With DFT-HSE06, we obtain for an O dangling bond (backed by one Si) near the interface of SiO2 on Si0.75Ge0.25(001) strained to Si (5.4 Å into the amorphous SiO2 from interface 1) (remark: one site in one model; one charge is only metastable; a charge may be bound only by the small cell; has a partly filled orbital; this method missed its lab check) a transition level above valence band of Si0.75Ge0.25 (0/-1) of -0.41 eV, a transition level below conduction band of Si0.75Ge0.25 (0/-1) of 1.32 eV, a transition level above valence band of amorphous SiO2 (0/-1) of 3.65 eV and a transition level below conduction band of amorphous SiO2 (0/-1) of 3.82 eV.
With DFT-HSE06, we obtain for a Si vacancy near the interface of HfO2/SiO2 on Si0.75Ge0.25(001) strained to Si (7.3 Å into the Si0.75Ge0.25 from interface 1, the upper (001) face of Si0.75Ge0.25 against SiO2, at a site bonded to 2 Ge + 2 Si) (remark: one site in one model; not converged with the cell's size; a charge may be bound only by the small cell; an unsure charge correction; this method missed its lab check) a transition level above valence band of Si0.75Ge0.25 (0/-4) of 0.02 eV, a transition level below conduction band of Si0.75Ge0.25 (0/-4) of 0.90 eV, a transition level above valence band of amorphous SiO2 (0/-4) of 4.26 eV, a transition level below conduction band of amorphous SiO2 (0/-4) of 3.21 eV, a transition level above valence band of amorphous HfO2 (0/-4) of 3.50 eV and a transition level below conduction band of amorphous HfO2 (0/-4) of 2.05 eV.
Calculations on a Ge vacancy near the interface of coherently strained Si0.75Ge0.25 on a Si(001) substrate (0.7 Å into the Si0.75Ge0.25 from interface 1, at a site bonded to 4 Si) with DFT-r2SCAN (remark: one site in one model; the defect moves or rebonds away from this site; the same calculation in HSE06 missed its lab check) yield a transition level above valence band of Si0.75Ge0.25 (-1/-2) of 0.53 eV.